Simulation summary

Task: estimate the DFT-r2SCAN result for Mo-decorated (21-31) twin boundary in hcp Ru (solute swapped for a Ru atom 2.2 Å from the plane of the boundary, one per 0.93 nm² of boundary area) (remark: this method missed its lab check).
Answer: solute segregation energy, referenced to a substitutional site in bulk Ru (negative values favour segregation) -0.20 eV